Simulation summary

We ran HSE06 on the point defect Bi$_{As}$ (site 3 of 6) in Ga$_{7}$InP$_{2}$As$_{6}$ (Cm) (1/12 substitution) and found that its substitutional energy is 1.24 eV.
When the point defect Ni$_{Al}$ in Al$_{2}$Pt$_{4}$ScY (P-6m2) (1/8 substitution) is calculated with SCAN+rVV10 (remark: doubtful: it includes the strain energy of another functional's geometry), the substitutional energy is 2.36 eV.
We ran r2SCAN on the point defect Pt$_{Ni}$ (site 1 of 2) in Ni$_{4}$Co$_{2}$Hf$_{3}$Si$_{6}$ (C2/m) (1/12 substitution) and found that its substitutional energy is -0.07 eV.
When the point defect Au$_{Cu}$ (next to 4 Cr and 8 Pt) in Cu$_{3}$Pt$_{4}$Cr (C2/m) (1/12 substitution) is calculated with MACE-MPA-0 (machine-learned potential), the substitutional energy is 0.74 eV.
We ran r2SCAN on the point defect Zr$_{Ti}$ in PdPtTi (Pnma) (1/8 substitution) and found that its substitutional energy is -0.22 eV.
When the point defect Se$_{Te}$ (5-fold site) in La$_{4}$Te$_{7}$ (Cmm2) (1/21 substitution) is calculated with BEEF-vdW (remark: doubtful: it includes the strain energy of another functional's geometry), the substitutional energy is -0.54 eV.
When Y substituting for Sc (site 2 of 4) in Sc6CoAg2 (Amm2) (1 in 18) is calculated with BEEF-vdW (remark: doubtful: it includes the strain energy of another functional's geometry), the substitutional energy is 0.38 eV.
When the point defect Pb$_{Si}$ in Nb$_{3}$Si$_{2}$ (P4/mbm) (1/12 substitution) is calculated with PBEsol, the substitutional energy is 3.52 eV.
We ran PBEsol on Ag substituting for Fe in fcc Fe (Fm-3m) (1 in 27) (remark: doubtful) and found that its substitutional energy is 1.81 eV.
We ran HSE06 on Mo substituting for W in BaW4O12 (Im-3m) (1 in 8) (remark: doubtful: it includes the strain energy of another functional's geometry) and found that its substitutional energy is 0.87 eV.
When the point defect Au$_{Pt}$ in PtTiBa (P4/nmm) (1/8 substitution) is calculated with PBEsol, the substitutional energy is 0.95 eV.
When the point defect Cl$_{Te}$ in cinnabar-type cadmium telluride (1/12 substitution) is calculated with HSE06 (remark: doubtful: it includes the strain energy of another functional's geometry), the substitutional energy is 0.52 eV.
We ran MACE-MPA-0+D3(BJ) (machine-learned potential) on the point defect As$_{Se}$ in TaLi$_{3}$SSe$_{3}$ (R3m) (1/12 substitution) and found that its substitutional energy is 2.30 eV.
When the point defect Sr$_{Ca}$ in PdCaF$_{4}$ (I4/mcm) (1/4 substitution) is calculated with mBEEF (remark: doubtful: it includes the strain energy of another functional's geometry), the substitutional energy is -0.12 eV.
When the point defect Ni$_{Ag}$ in Ag$_{3}$Pt (Pm-3m) (1/24 substitution) is calculated with r2SCAN, the substitutional energy is 0.68 eV.
We ran r2SCAN on the point defect Ge$_{In}$ in In$_{2}$Ni$_{6}$N (Fm-3m) (1/8 substitution) and found that its substitutional energy is 0.07 eV.
When the point defect La$_{Y}$ (10-fold site) in NiY$_{2}$Ge$_{6}$ (Pm) (1/8 substitution) is calculated with r2SCAN, the substitutional energy is 0.07 eV.
When the point defect Cd$_{In}$ in In$_{2}$Sc$_{6}$O (Fm-3m) (1/8 substitution) is calculated with HSE06, the substitutional energy is 0.56 eV.
When Ni substituting for Zn (5-fold site) in Ca3Cu3Zn8 (C2/m) (1 in 16) is calculated with BEEF-vdW (remark: doubtful: it includes the strain energy of another functional's geometry), the substitutional energy is 0.15 eV.
We ran PBEsol on the point defect Zn$_{Mg}$ (4-fold site) in β′-Mg$_{9}$Si$_{5}$ (1/18 substitution) and found that its substitutional energy is 0.28 eV.
We ran r2SCAN+D3(BJ)-ATM on W substituting for Ta (next to 2 Ag, 7 Al, 3 Cu and 4 Ta) in Ta2AgCuAl2 (Pm) (1 in 12) and found that its substitutional energy is 0.64 eV.
When B substituting for C in CdC2O4 (P21/c) (1 in 8) is calculated with r2SCAN+D4, the substitutional energy is -0.56 eV.
When the point defect Ba$_{Ca}$ in ZrY$_{2}$CaAs$_{4}$ (P2/m) (1/4 substitution) is calculated with PBEsol, the substitutional energy is 1.27 eV.
When the point defect Ba$_{Cs}$ (8-fold site) in MnCs$_{3}$H$_{5}$ (I4/mcm) (1/12 substitution) is calculated with PBEsol, the substitutional energy is -0.69 eV.
We ran r2SCAN+SOC on the point defect P$_{Te}$ (site 1 of 3) in Hg$_{6}$SSe$_{2}$Te$_{3}$ (P1) (1/9 substitution) (remark: doubtful: it includes the strain energy of another functional's geometry) and found that its substitutional energy is 0.88 eV.
We ran PBEsol on the point defect Al$_{Zn}$ (site 6 of 6) in ZnO (zinc oxide) (P3m1) (1/18 substitution) and found that its substitutional energy is -2.83 eV.
We ran r2SCAN+SOC on the point defect Tl$_{Al}$ (site 2 of 4) in Al$_{8}$Hf$_{3}$Sc (Cm) (1/24 substitution) (remark: doubtful: it includes the strain energy of another functional's geometry) and found that its substitutional energy is 1.72 eV.
We ran SG4 on the point defect P$_{B}$ in Ir$_{4}$LaB$_{4}$ (P4$_{2}$/n) (1/16 substitution) (remark: doubtful: it includes the strain energy of another functional's geometry) and found that its substitutional energy is 0.56 eV.
When the point defect Pb$_{Sn}$ in SnGa$_{2}$CdAs$_{4}$ (I-42m) (1/5 substitution) is calculated with HSE06 (remark: doubtful: it includes the strain energy of another functional's geometry), the substitutional energy is 0.68 eV.
We ran PBEsol on the point defect S$_{P}$ (8-fold site) in WP$_{2}$ (tungsten diphosphide) (C2/m) (1/24 substitution) and found that its substitutional energy is 0.56 eV.
We ran MS-PBEl on Ga substituting for As in CaNi2SiAs (I4mm) (1 in 5) (remark: doubtful: it includes the strain energy of another functional's geometry) and found that its substitutional energy is 0.67 eV.
When the point defect Mn$_{Ti}$ in InNbTi$_{2}$ (Fm-3m) (1/16 substitution) is calculated with r2SCAN (remark: doubtful: the cells may be in different spin or electronic states, so their differences needn't come from the stated change), the substitutional energy is 0.04 eV.